Calculated properties

crystal & space group & theory & result \\
\hline
NbCoCu4 & F-43m & MS-B86bl & atomic volume 12.2 Å³ per atom \\
TiCuSiP & P4/nmm & DFT-HSE06 & calculated energy band gap 0.00 eV \\